First-principles data

Formula & Space group & System & Functional & Result & measured \\
\hline
Pt8Al21 & I41/a & Ga substituting for Pt (10-fold site), 1 in 16 & DFT (PBEsol) & N(E) within ~0.4 eV of E$_{F}$ 0.228 states/eV per atom & - \\
CaSc4Pd5 & P4/mmm & (110) surface, 7.0 Å film & DFT-LDA & workfunction 3.24 eV & - \\
Zr3Se4Te2 & - & neutral Se vacancy (site 2 of 2) in a sheet, 27-atom cell & DFT (PBEsol) & N(E) within ~0.4 eV of E$_{F}$ 0.417 states/eV per atom & - \\
yttrium niobate (YNbO$_{4}$) & P2/c, monoclinic & (010) surface plane, slab thickness = 16.2 Å & DFT (PBEsol) & valence band maximum below the vacuum level 7.07 eV & - \\
HfAgZn & I4mm, tetragonal & - & DFT (r2SCAN) & ΔH$_{f}$ -0.06 eV per atom & - \\
ZrSn3Se8 & P-1 & I substituting for Se (site 1 of 4), 1 in 16 & r2SCAN+rVV10 & substitutional energy -0.44 eV & - \\
ceria (CeO$_{2}$) & - & - & optPBE-vdW & theoretical maximum gap around the Fermi energy 1.797 eV; theoretical HOMO-LUMO gap 1.797 eV & band gap 3.2 eV (approximate value) \\
Au$_{3}$In$_{4}$Sn$_{2}$ & P$\bar{3}$m1, trigonal & - & SOGGA & N(E) within ~0.4 eV of E$_{F}$ 0.370 states/eV per atom & - \\